r2SCAN meta-GGA run on tetragonal Nb2Ga3Al3(113) surface (P-4m2, #115) finished: specific surface energy = 1.78 J m-2
r2SCAN meta-GGA run on trigonal Y2O2S(01-11) surface finished: specific surface energy = 0.81 J m-2
r2SCAN meta-GGA run on monoclinic NiPtSi2(210) surface (P21/m, #11), spin-unpolarized finished: specific surface energy = 1.63 J m-2
r2SCAN meta-GGA run on tetragonal KGaTe2(102) surface (I-42d, #122) finished: specific surface energy = 0.27 J m-2